Calculated properties

Crystal; Symmetry; System; Theory; Remark; Result
Ti2CN; I41/amd; Be on N's site, an ordered alloy; PBEsol on r2SCAN geometries; not checked against measurements; solution energy of Be relative to bulk Be and N2 5.12 eV
gas-phase protolysis NbCp(CO)4 + CH3OH → Nb(CH3O)(CO)4 + CpH; -; -; PBE0-D3(BJ)//ωB97X-D3(BJ); "the same calculation in ωB97M-V missed its lab check on activation energies; the saddle lies below the separated products"; enthalpic barrier at 298 K from infinitely separated reactants along the singlet reaction path 111.3 kJ mol⁻¹
gaseous TiCp(NH2)3; -; name: triamido(cyclopentadienyl)titanium; G0W0@ωB97X-D3(BJ)//ωB97X-D3(BJ); not checked against measurements; "ionisation energy of occupied level 7, counted from the highest, degenerate levels grouped 13.2 eV; ionisation energy of occupied level 8, counted from the highest, degenerate levels grouped 13.6 eV; ionisation energy of occupied level 9, counted from the highest, degenerate levels grouped 13.8 eV; ionisation energy of occupied level 10, counted from the highest, degenerate levels grouped 15.4 eV; ionisation energy of occupied level 11, counted from the highest, degenerate levels grouped 15.6 eV; ionisation energy of occupied level 12, counted from the highest, degenerate levels grouped 17.6 eV"
added Pd atom in a-Pd80Si20; -; relaxed from the largest voids, site-averaged; RPBE on r2SCAN geometries; "not checked against measurements; a learned potential made the glass; some hops end in hardly any well"; insertion energy at the transition state of the easiest hop, with respect to bulk Pd 1.27 eV